Calculated properties

[DFT (PBEsol)] amorphous SiO₂ with 4.1 OH/nm², band of the bend of OH bonded to Si (the highest in wavenumber of 3 such; one mode per cell) at the reacting site before the step O-H* + Hf(NEtMe)4 → O-Hf(NEtMe)3* + HNEtMe, 1.5 nm² cell (remark: such values missed their lab check in r2SCAN+rVV10; one small patch, and a learned potential made the glass): harmonic wavenumber = 1176 cm-1